DFT results

- ordered Na2AgI0.5Cl2.5 [C2/m, No. 12]: HSE06 computed band gap 3.5 eV
- Al6As5Sb [R3], neutral Al vacancy (site 4 of 4), 48-atom cell: LDA computed widest DOS gap near the Fermi level E_F 1.202 eV, computed HOMO-LUMO gap 0.000 eV
- Bi2Sb4S3Te6 [Cm, No. 8], 2D slab, 1-layer: rVV10 EA 4.8 eV
- Ba6Ag5Ga [C2/m], Zn substituting for Ag (site 3 of 3), 1 in 10: r²SCAN+SOC near-Fermi-level density of states (DOS, window half-width ≈ 0.4 eV) 0.763 states/eV per atom
- ordered ZnS0.8Te0.2 [I-4, No. 82]: MACE-MPA-0 (machine-learned potential) VRH shear modulus G 29.05 GPa, Young's modulus (Voigt–Reuss–Hill average) 75.32 GPa, elastic tensor component C11 92.96 GPa, elastic tensor component C12 41.73 GPa, elastic tensor component C13 49.78 GPa, elastic tensor component C33 86.36 GPa
- Sc4Sb2PS [P2/m, No. 10]: r²SCAN near-Fermi-level density of states (DOS, window half-width ≈ 0.4 eV) 0.338 states/eV per atom
- Cs2PtF4Cl2 [I4/mmm, No. 139], (100)-oriented surface, 13.9-Å-thick slab: r²SCAN EA 4.8 eV
- Nb2Pd [P4/nmm, No. 129], Ag-for-Pd substitution (Ag_Pd), 1/8 substitution: r²SCAN near-Fermi-level density of states (DOS, window half-width ≈ 0.4 eV) 0.789 states/eV per atom